alpha-quartz silicon(IV) oxide (P3221), complex formed by fluorine replacing oxygen and hydrogen in an interstitial position, charge -1, spin 1/2, about C1 symmetry, nucleus: O with 2 Si at 1.60 to 1.66 Å, 1.66 Å from the atom with the most spin; HSE06 (remark: this charge is never the stable one); spin-up minus spin-down p occupation in the atom's PAW sphere 0.060 electrons
monoclinic hafnium dioxide, nickel in an interstitial position, charge -1, spin 1/2, about C1 symmetry, nucleus: O with 4 Hf at 2.10 to 2.26 Å and 1 Ni at 2.14 Å, 2.14 Å from the atom with the most spin; HSE06 (remark: this charge is never the stable one); spin-up minus spin-down p occupation in the atom's PAW sphere 0.044 electrons